{"compound": "α-quartz SiO₂", "space_group": "P3₂21, #154", "system": "C substitutional on Si, charge +1, C1 symmetry, local vibrational mode: the highest of 2", "method": "HSE06 at r2SCAN's lattice", "remark": "its lab check passed, but had no case like this", "harmonic wavenumber [cm-1]": 1574}
{"compound": "H-passivated Si(100)-2×1 surface made up of H–Si–Si–H dimers", "system": "band of the bend of SiH bonded to three Si (16 modes per cell), 1.2 nm² cell", "method": "GGA-PBEsol", "harmonic wavenumber (intensity-weighted mean) [cm-1]": 586}